Computed values

According to DFT (r2SCAN), a (001) slab of orthorhombic Zr2As2TeSe in Imm2 (top layer Te, then Zr and, on the other side, top layer Se, then Zr) has an average surface energy of the two slab faces of 1.10 J m⁻² and a mean direction-averaged surface stress (tensile positive) of 1.4 N/m. At the DFT (r2SCAN) level, a (100) slab of orthorhombic TiCoSi in Pnma (top layer Co, then Si and, on the other side, top layer Ti, then Ti) shows an average surface energy of the two slab faces of 2.60 J m⁻² and a mean direction-averaged surface stress (tensile positive) of 1.4 N/m. At the r2SCAN+rVV10 level, a (001) slab of monoclinic GeAsTe3 in P2_1/m (top layer a half-occupied layer of As, then Te and, on the other side, top layer a half-occupied layer of As, then 2 Te) shows an average surface energy of the two slab faces of 0.38 J m⁻² and a mean direction-averaged surface stress (tensile positive) of 0.4 N/m. According to DFT (r2SCAN), the (100) surface of EuSn3 in Pm-3m (ending in EuSn over 2 Sn and, on the other side, ending in 2 Sn over EuSn) has an average surface energy of the two slab faces of 0.66 J m⁻² and a mean direction-averaged surface stress (tensile positive) of 0.8 N/m. At the DFT (r2SCAN) level, a (100) slab of C15 LaRh2 (top layer La, then 2 Rh and, on the other side, top layer 2 Rh, then La) shows an average surface energy of the two slab faces of 1.74 J m⁻² and a mean direction-averaged surface stress (tensile positive) of 2.2 N/m. At the r2SCAN+rVV10 level, a (11-1) slab of monoclinic Cu2InGaTe2Se2 in C2 (top layer Cu, then Te and, on the other side, top layer Se, then Ga) shows an average surface energy of the two slab faces of 0.49 J m⁻² and a mean direction-averaged surface stress (tensile positive) of 0.4 N/m. At the DFT (r2SCAN) level, a (100) slab of eta-Nb3Cr3C (top layer Nb, then 2 Cr and, on the other side, top layer 4 Nb, then Nb) shows an average surface energy of the two slab faces of 3.38 J m⁻² and a mean direction-averaged surface stress (tensile positive) of 1.9 N/m. At the DFT (r2SCAN) level, a (110) slab of cubic CuCo2S4 (copper cobalt sulfide) in Fd-3m (top layer S, then Co and, on the other side, top layer CuCoS2, then S) shows an average surface energy of the two slab faces of 1.03 J m⁻² and a mean direction-averaged surface stress (tensile positive) of 0.6 N/m. According to DFT (r2SCAN), a (001) slab of tetragonal Mo3Si4 in I4/mmm (top layer Si, then Mo) has an average surface energy of the two slab faces of 2.36 J m⁻² and a mean direction-averaged surface stress (tensile positive) of -0.3 N/m. At the r2SCAN+rVV10 level, a (100) slab of tetragonal MgMnGa4Se8 in P-4 (top layer Se, then a half-occupied layer of Se and MnGa2 and, on the other side, top layer Se, then a half-occupied layer of Se and MgGa2) shows an average surface energy of the two slab faces of 0.68 J m⁻², a position of filled surface states above the valence band edge of 0.71 eV and a mean direction-averaged surface stress (tensile positive) of 0.1 N/m. At the DFT (r2SCAN) level, the (01-12) surface of TaRu3 in R-3m (ending in TaRu over 2 Ru and TaRu and, on the other side, ending in 2 Ru over TaRu and 2 Ru) shows an average surface energy of the two slab faces of 2.70 J m⁻² and a mean direction-averaged surface stress (tensile positive) of 3.3 N/m. According to DFT (r2SCAN), the (110) surface of YCo2Al10 in Cmcm (ending in half a plane of Al over 2 Al) has an average surface energy of the two slab faces of 1.45 J m⁻² and a mean direction-averaged surface stress (tensile positive) of 2.2 N/m. According to DFT (r2SCAN), the (110) surface of V4Co5Sb5 in I-4 (ending in Sb over Co and, on the other side, ending in Co over VSb) has an average surface energy of the two slab faces of 1.77 J m⁻² and a mean direction-averaged surface stress (tensile positive) of 1.3 N/m. At the DFT (r2SCAN) level, a (001) slab of tetragonal Zn3Al5 in P4/mmm (top layer Zn, then Zn and Zn and, on the other side, top layer Al, then Al, Al, Al and Al) shows an average surface energy of the two slab faces of 1.06 J m⁻² and a mean direction-averaged surface stress (tensile positive) of 1.8 N/m. At the DFT (r2SCAN) level, the (101) surface of YPt3B in P4mm (ending in YPt over B and, on the other side, ending in Pt over Pt and B) shows an average surface energy of the two slab faces of 1.94 J m⁻² and a mean direction-averaged surface stress (tensile positive) of 1.4 N/m. According to DFT (r2SCAN), a (110) slab of orthorhombic Ga4Al5 in Cmmm (top layer Ga, then Al and, on the other side, top layer GaAl2, then GaAl2) has an average surface energy of the two slab faces of 0.62 J m⁻² and a mean direction-averaged surface stress (tensile positive) of 1.2 N/m. According to DFT (r2SCAN), the (100) surface of La2RhAu in Amm2 (ending in LaAu over LaRh and, on the other side, ending in LaRh over LaAu) has an average surface energy of the two slab faces of 0.94 J m⁻² and a mean direction-averaged surface stress (tensile positive) of 0.4 N/m. At the DFT (r2SCAN) level, a (21-30) slab of hexagonal Ni2Ta9S6 in P-62m (top layer S, then Ta, S, S (out of Ta2S), Ta, a half-occupied layer of Ta, Ta (out of TaS), S, Ni and Ta and, on the other side, top layer S, then S (out of TaS), a half-occupied layer of Ta, 2 Ta (out of Ta2S), NiTa, Ta, S, S, Ni and TaS) shows an average surface energy of the two slab faces of 1.50 J m⁻² and a mean direction-averaged surface stress (tensile positive) of -0.1 N/m. At the DFT (r2SCAN) level, a (011) slab of orthorhombic BeGeAsP in I2_12_12_1 (top layer a half-occupied layer of As, then Be) shows an average surface energy of the two slab faces of 1.16 J m⁻², an unoccupied surface-state position below the conduction band edge of 0.44 eV and a mean direction-averaged surface stress (tensile positive) of 2.7 N/m. At the DFT (r2SCAN) level, a (100) slab of orthorhombic Ho2Al in Pnma (top layer a half-occupied layer of Ho, then Ho and, on the other side, top layer a half-occupied layer of Ho, then Ho and Al) shows an average surface energy of the two slab faces of 1.30 J m⁻² and a mean direction-averaged surface stress (tensile positive) of 1.0 N/m. According to r2SCAN+rVV10, the (110) surface of Ba3P2 in Ia-3 (ending in P over 2 Ba and, on the other side, ending in Ba2P over Ba) has an average surface energy of the two slab faces of 0.57 J m⁻², a position of filled surface states above the valence band edge of 0.31 eV and a mean direction-averaged surface stress (tensile positive) of 0.3 N/m. At the DFT (r2SCAN) level, a (201) slab of monoclinic Cu2CdSiSe2S2 in C2 (top layer Cu, then Se and, on the other side, top layer S, then Si) shows an average surface energy of the two slab faces of 0.48 J m⁻² and a mean direction-averaged surface stress (tensile positive) of 0.1 N/m. At the DFT (r2SCAN) level, a (100) slab of inverse Heusler Fe2NiSi (top layer FeNi, then FeSi and, on the other side, top layer FeSi, then FeNi) shows an average surface energy of the two slab faces of 2.51 J m⁻² and a mean direction-averaged surface stress (tensile positive) of 2.8 N/m. At the DFT (r2SCAN) level, the (111) surface of Co20Al3B6 in Fm-3m (ending in Co over Co6Al and, on the other side, ending in Al over 3 B) shows an average surface energy of the two slab faces of 2.28 J m⁻² and a mean direction-averaged surface stress (tensile positive) of 2.4 N/m. At the DFT (r2SCAN) level, a (001) slab of tetragonal HoCo2Ge2 in I4/mmm (top layer Ge, then 2 Co and, on the other side, top layer Ho, then Ge) shows an average surface energy of the two slab faces of 1.46 J m⁻² and a mean direction-averaged surface stress (tensile positive) of 0.3 N/m. At the DFT (r2SCAN) level, a (11-21) slab of hexagonal Sc3Ni2Zn3 in P-62m (top layer 2 Ni, then 2 Sc and, on the other side, top layer Zn, then Sc) shows an average surface energy of the two slab faces of 1.36 J m⁻² and a mean direction-averaged surface stress (tensile positive) of 0.9 N/m. At the DFT (r2SCAN) level, the (101) surface of CaSi3 in I4/mmm (ending in Ca over 2 Si and, on the other side, ending in 2 Si over Ca) shows an average surface energy of the two slab faces of 0.81 J m⁻² and a mean direction-averaged surface stress (tensile positive) of 0.8 N/m. At the DFT (r2SCAN) level, the (10-14) surface of CuCrSe2 in R3m (ending in half a plane of Cu over Se and, on the other side, ending in half a plane of Cu over CrSe) shows an average surface energy of the two slab faces of 0.60 J m⁻² and a mean direction-averaged surface stress (tensile positive) of 0.5 N/m. At the DFT (r2SCAN) level, a (100) slab of cubic TiNbFe4 in F-43m (top layer 2 Fe, then Nb and, on the other side, top layer Ti, then 2 Fe) shows an average surface energy of the two slab faces of 2.69 J m⁻² and a mean direction-averaged surface stress (tensile positive) of 1.5 N/m. At the DFT (r2SCAN) level, a (110) slab of cubic LaPt4Ge12 in Im-3 (top layer a half-occupied layer of Ge, then 2 Ge) shows an average surface energy of the two slab faces of 1.09 J m⁻² and a mean direction-averaged surface stress (tensile positive) of 0.0 N/m. At the DFT (r2SCAN) level, a (001) slab of tetragonal LaPtGa2Ge in I4mm (top layer a half-occupied layer of La, then Ge and, on the other side, top layer a half-occupied layer of La, then Pt) shows an average surface energy of the two slab faces of 1.46 J m⁻² and a mean direction-averaged surface stress (tensile positive) of 1.2 N/m. According to DFT (r2SCAN), a (103) slab of tetragonal Sr2Bi2Ti2OF2 in I4/mmm (top layer a half-occupied layer of TiO, then Bi) has an average surface energy of the two slab faces of 0.72 J m⁻² and a mean direction-averaged surface stress (tensile positive) of 1.2 N/m.